Calculated properties

- BaCaTe2 (space group P4/mmm): DFT (LDA) elastic constant C33 94.65 GPa, elastic constant C44 13.46 GPa, Poisson's ratio (Hill average) 0.264, longitudinal speed of sound in a polycrystal 3.678 km/s, transverse speed of sound in a polycrystal 2.083 km/s, elastic Debye temperature 208.8 K